compound & symmetry & case & theory & remark & result \\
\hline
L21 ScPd2Ga & - & (110) face, 20.0 Å thick film & LDA (VWN) & doubtful: it includes the strain energy of another functional's geometry & E_surf 1.5 J/m2 \\
Li2PbGeCl6 & No. 146 & - & DD-r²SCANH & - & calculated width of the largest electronic gap close to E_F 6.116 eV; calculated energy of the lowest unoccupied state relative to the highest occupied state 6.116 eV \\
SrCa3Au2O4Cl2 & No. 6 & - & DFT-HSE06 & - & calculated band-gap energy 4.1 eV \\
ZrRhP & No. 62 & Au-on-Rh substitution, substitution level 1/8 & TM & doubtful: it includes the strain energy of another functional's geometry & substitutional energy 2.3 eV \\
LaAuAgGe2 & I-4m2 & (100) surface, 8.7 Å film & DFT-PBEsol & - & E_surf 1.2 J/m2 \\
BaSc2S3 & No. 164 & (11-20) face, 7.6 Å thick film & optB88-vdW & - & E_surf 0.9 J/m2 \\
Cs4Cl3Br & Pm-3m & neutral Cs vacancy (next to 2 Br and 4 Cl), 32-atom cell & DFT-PBEsol & - & calculated width of the largest electronic gap close to E_F 4.776 eV; calculated energy of the lowest unoccupied state relative to the highest occupied state 0.000 eV \\
Ru3Co3Ni2 & No. 25 & - & DFT-r2SCAN & - & density of electronic states g(E) within roughly 0.4 eV on either side of the Fermi level 0.928 states/eV per atom; spin polarization near E_F 1.04 %; maximum atom-resolved spin moment 2.017 μ_B \\
Zr3Ta2WC6 & No. 1 & Si-on-C substitution (next to 2 Ta, 1 W and 3 Zr), substitution level 1/18 & SCAN+rVV10 & - & density of electronic states g(E) within roughly 0.4 eV on either side of the Fermi level 0.292 states/eV per atom \\
CaPt4P2 & No. 136 & neutral P vacancy, pure-element reservoirs, 28-atom supercell & LAK & doubtful: it includes the strain energy of another functional's geometry & formation enthalpy 1.1 eV \\
rutile MoO2 & P42/mnm & (101) surface, 10.4 Å film & DFT-PBEsol & - & magnetic moment per atom 0.6 Bohr magnetons per atom \\
Mg4Sc3TiRh4Pt4 & P-42m & - & PET-OMAD-S (machine-learned potential) & doubtful: the cell and its end members may not have kept one structure & excess enthalpy over a mechanical mixture of P-42m MgScRhPt and P-42m MgTiRhPt -5.782 meV/atom \\
CuSbTe & No. 62 & - & MACE-MPA-0 (machine-learned potential) & - & B_0 43 GPa \\
Nb2WMo & No. 123 & (110) face, 9.0 Å thick film & r²SCAN+rVV10 & - & work function 4.7 eV \\
BaIrGe3 & No. 107 & - & DFT-HSE06 & - & density of electronic states g(E) within roughly 0.4 eV on either side of the Fermi level 0.318 states/eV per atom \\
Ba2Zn3In4Sn & P-4m2 & Sr substituting for Ba, 25% Sr & rMS-RPBEl & doubtful: the k-mesh, or the interpolation on it, may be too coarse & density of electronic states g(E) within roughly 0.4 eV on either side of the Fermi level 0.348 states/eV per atom \\
Al3BP2As2 & R3m & neutral B vacancy, 32-atom cell, from the pure elements & DFT (LDA) & doubtful: it includes the strain energy of another functional's geometry & formation enthalpy 0.7 eV \\
Zr3Nb2MoN6 & No. 187 & O-on-N substitution (site 2 of 3), x_O = 16.7% & DFT-PBEsol & - & density of electronic states g(E) within roughly 0.4 eV on either side of the Fermi level 0.399 states/eV per atom \\
Ag2CdP2S6 & C2/c & - & rVV10 & - & average volume per atom 22 Å3/atom \\
CuP4 & P21/c & (010) surface, 7.3 Å film & DFT-HSE06 & - & density of electronic states g(E) within roughly 0.2 eV on either side of the Fermi level 0.220 states/eV per atom \\
Li4OsH6 & No. 167 & Co-on-Os substitution, substitution level 1/4 & vdW-DF-cx & doubtful: it includes the strain energy of another functional's geometry & substitutional energy 0.8 eV \\
PtPd4Cu4 & No. 139 & (001) face, 3.7 Å thick film & DFT-r2SCAN & - & E_surf 1.8 J/m2 \\
CaTi2WO8 & No. 12 & (110) face, 14.1 Å thick film & DFT-PBEsol & - & electron affinity χ 5.3 eV \\
hexagonal W2N3 & - & isolated sheet, 2-layer & DFT (LDA) & - & work function 7.4 eV \\
HgTl4S2 & P-1 & (100) surface, 3.9 Å film & vdW-DF-C09 & doubtful: it includes the strain energy of another functional's geometry & E_surf 0.4 J/m2 \\
BaCuSn & P-6m2 & Ni substituting for Cu, 1 in 8 & DFT (LDA) & doubtful: it includes the strain energy of another functional's geometry & substitutional energy 0.2 eV \\
PuRh3 & No. 221 & - & DFT (LDA) & - & density of electronic states g(E) within roughly 0.2 eV on either side of the Fermi level 4.178 states/eV per atom; Fermi velocity averaged over the Fermi surface 1.053 10⁵ m/s \\
ZrCuGaGe & No. 129 & Zn-on-Cu substitution, substitution level 1/8 & PET-OMAD-S (machine-learned potential) & - & substitutional energy 0.0 eV \\
CaCuAl & No. 139 & neutral Al self-interstitial, pure-element reservoirs, 30-atom supercell & r²SCAN+rVV10 & - & formation enthalpy 0.9 eV \\
Y2Sc2Ag3Hg5 & No. 1 & - & PET-OMat-S (machine-learned potential) & - & Debye temperature derived from elastic moduli 155.8 K \\
HfFe4Pt & F-43m & V substituting for Hf, 1 in 4 & DFT-PBEsol & doubtful & a-axis length 6.701 angstrom; average of the 16 shortest interatomic distances from the doping site 2.771 angstrom; ΔV_atom/V_atom -2.272 % \\
IrGa2O6 & - & film, in (010) orientation,, about 10 Å thick, orientation given in the ordered crystal's axes, with selenium in place of the outermost oxygen & DFT-PBEsol & - & density of electronic states g(E) within roughly 0.2 eV on either side of the Fermi level 0.533 states/eV per atom; spin polarization near E_F 0.62 %; maximum atom-resolved spin moment 0.075 μ_B \\